## RhLaCaGe2 (C2/m, #12)
r2SCAN results
principal component of the electric field gradient at the calcium site: -0.79 ×10²¹ V/m²
calcium electric field gradient (EFG) asymmetry parameter: 0.46
Ca NQCC (absolute value): 0.780 MHz
maximum calcium nuclear quadrupole resonance (NQR) frequency: 0.163 MHz
principal component of the electric field gradient at the lanthanum site: -6.94 ×10²¹ V/m²
lanthanum electric field gradient (EFG) asymmetry parameter: 0.62